monoclinic La₂Ni₂Ge₂C (C2/m) | DFT (r2SCAN) | elastic tensor component C11: 101 GPa | elastic tensor component C12: 76.8 GPa | elastic tensor component C13: 60.8 GPa | elastic tensor component C22: 200 GPa | elastic tensor component C23: 46.3 GPa | elastic tensor component C33: 138 GPa
cubic V₆AlGe (Pm3̄) | DFT (r2SCAN) | elastic tensor component C11: 299 GPa | elastic tensor component C12: 126 GPa | elastic tensor component C44: 42.2 GPa
tau-phase U₂Co₂₁B₆ | DFT (r2SCAN) | interband imaginary permittivity ε″ at 3 eV: 17 | interband imaginary permittivity ε″ at 5 eV: 9.0
orthorhombic AcNpO₅ (Immm) | r2SCAN shifted to the HSE06 gap | n (E ∥ a, λ = 589 nm): 2.15 | b-axis refractive index at 589 nm: 2.11 | refractive index for 589 nm light polarised parallel to the c-axis: 2.10